Simulation summary

With BLYP, we obtain for Mn substituting for Pb in Ti6Pb2O (P-3m1) (1 in 6) a density of states within about 0.4 eV of the Fermi energy of 1.103 states/eV per atom, a spin polarisation near the Fermi level of 4.69 %, a total magnetization of the cell of 2.898 Bohr magnetons and a maximum local spin moment of 2.793 Bohr magnetons.

Calculations on CaRh3O4 (#223) with HISS yield a density of states within about 0.4 eV of the Fermi energy of 0.424 states/eV per atom.

Calculations on a neutral missing strontium atom (v_Sr) (10-fold site) in Sr4Au2N (#139) (35-atom cell) with DFT (r2SCAN) yield a density of states within about 0.4 eV of the Fermi energy of 0.476 states/eV per atom.

With TM, we obtain for a neutral missing silicon atom (v_Si) in MgRh2Si (#63) (24-atom cell) a density of states within about 0.4 eV of the Fermi energy of 0.595 states/eV per atom.

Calculations on IrWO5 (#38) with HSEsol yield a density of states within about 0.4 eV of the Fermi energy of 0.193 states/eV per atom.

With DFT-LDA, we obtain for a boron dopant on a carbon site (B_C) (site 8 of 8) in HfNbV2C4 (#160) (12.5% B) a density of states within about 0.4 eV of the Fermi energy of 0.426 states/eV per atom.

With DFT (PBEsol), we obtain for Zr2CrIr2CuAl2 (#115) a density of states within about 0.4 eV of the Fermi energy of 0.503 states/eV per atom, a spin polarisation near the Fermi level of -35.00 % and a maximum local spin moment of 1.779 Bohr magnetons.

Calculations on a bismuth dopant on a titanium site (Bi_Ti) in Ti2ZnN MAX phase (25% Bi) with r2SCAN+SOC yield a density of states within about 0.4 eV of the Fermi energy of 0.440 states/eV per atom.

With DFT (r2SCAN), we obtain for a phosphorus dopant on a copper site (P_Cu) in Ba2CuO3 (#71) (20% P) (remark: doubtful: the average over energy may be far from the value at the Fermi level itself, and can even change the other way) a density of states within about 0.4 eV of the Fermi energy of 0.125 states/eV per atom.

Calculations on SrPt2Si (#180) with r2SCAN+SOC yield a density of states within about 0.4 eV of the Fermi energy of 0.358 states/eV per atom.

With r2SCAN+SOC, we obtain for a neutral missing scandium atom (v_Sc) (13-fold site) in Sc4RuAg3 (#123) (32-atom cell) a density of states within about 0.4 eV of the Fermi energy of 0.757 states/eV per atom.

With hybrid DFT (HSE06), we obtain for a neutral aluminum-on-antimony antisite defect (Al_Sb) in Y6AlSb2 (#189) (27-atom cell) a density of states within about 0.4 eV of the Fermi energy of 0.934 states/eV per atom.

Calculations on Ni8Al (#139) with DFT (PBEsol) yield a density of states within about 0.4 eV of the Fermi energy of 1.454 states/eV per atom, a spin polarisation near the Fermi level of -36.34 % and a maximum local spin moment of 0.402 Bohr magnetons.

Calculations on a neutral aluminum-on-ruthenium antisite defect (Al_Ru) (next to 6 Al, 6 Ru and 2 Ta) in TaRu5Al4 (#2) (30-atom cell) with HSEsol yield a density of states within about 0.4 eV of the Fermi energy of 0.256 states/eV per atom.

With OFR2, we obtain for a lead dopant on a gallium site (Pb_Ga) in ScPd2Ga (#225) (12.5% Pb) a density of states within about 0.4 eV of the Fermi energy of 0.490 states/eV per atom.

With DFT-LDA, we obtain for a neutral Sc-on-Pt antisite in ScPtAl (Pnma) (24-atom cell) a density of states within about 0.4 eV of the Fermi energy of 0.634 states/eV per atom.

Calculations on a strontium dopant on a barium site (Sr_Ba) in rhombohedral BaBiO3 (1 in 6) with DFT (PBEsol) (remark: doubtful: the average over energy may be far from the value at the Fermi level itself, and can even change the other way) yield a density of states within about 0.4 eV of the Fermi energy of 0.071 states/eV per atom.

Calculations on a neutral missing francium atom (v_Fr) in Fr2CuF5 (#123) (32-atom cell) with DFT (r2SCAN) yield a density of states within about 0.4 eV of the Fermi energy of 0.254 states/eV per atom, a spin polarisation near the Fermi level of 66.59 %, a total magnetization of the cell of 4.715 Bohr magnetons and a maximum local spin moment of 0.774 Bohr magnetons.

With DFT (r2SCAN), we obtain for neutral interstitial antimony (Sb_i) in Zr5Sb3 (#193) (48-atom cell) a density of states within about 0.4 eV of the Fermi energy of 0.701 states/eV per atom.

With r2SCAN+rVV10, we obtain for a nickel dopant on a platinum site (Ni_Pt) (4-fold site) in Ba2Pt3CuGe4 (#21) (1 in 9) a density of states within about 0.4 eV of the Fermi energy of 0.482 states/eV per atom.

With LAK, we obtain for Zr2PtNi (#31) a density of states within about 0.4 eV of the Fermi energy of 0.741 states/eV per atom.

With hybrid DFT (HSE06), we obtain for a neutral missing tellurium atom (v_Te) in Th3P4-type La3Te4 (28-atom cell) a density of states within about 0.4 eV of the Fermi energy of 0.586 states/eV per atom.

With r2SCAN+SOC, we obtain for an yttrium dopant on a calcium site (Y_Ca) (8-fold site) in Ca2Ir2GaSi (#99) (1 in 8) a density of states within about 0.4 eV of the Fermi energy of 0.421 states/eV per atom.

With DFT (r2SCAN), we obtain for a copper dopant on a vanadium site (Cu_V) in Cu3Au-type VIr3 (1 in 8) a density of states within about 0.4 eV of the Fermi energy of 0.645 states/eV per atom.